Computed values

Crystal & System & Theory & Remark & Change in atomic-sphere s occupancy Δn$_{s}$ (same atom, with the defect minus without) \\
\hline
amorphous indium gallium oxide with an atomic In:Ga ratio of 3:1 & Ga atom (with a share of the trapped electrons; neighbours O at 1.84, 1.94 and 1.95 Å; nearest metal Ga at 2.56 Å; 1.67 Å from the defect) at an O vacancy (charge 0; the missing O was bonded to 2 In and 2 Ga; nearest metals Ga at 1.5 Å, Ga at 1.7 Å, In at 2.5 Å, In at 2.7 Å and In at 3.6 Å) & DFT-r2SCAN & a learned potential made the glass & 0.10 \\
amorphous gallium zinc oxide with an atomic Ga:Zn ratio of 1:5 & Zn atom (with a share of the trapped electrons; neighbours O at 2.05, 2.08, 2.18 and 2.42 Å; nearest metal Zn at 2.65 Å; 1.62 Å from the defect) at an O vacancy with one H 2.4 Å away (charge -1; as H on metal; the missing O was bonded to 4 Zn; the metals nearest to the vacant site are Zn at 1.6 Å, Zn at 1.6 Å, Zn at 1.8 Å, Zn at 2.3 Å and Zn at 3.2 Å) & DFT-r2SCAN & a learned potential made the glass; the structure isn't a minimum in HSE06; it may ionize in a larger cell; metals trap two of the electrons, and in HSE06 such forms are almost never as stable as charge +1 & 0.07 \\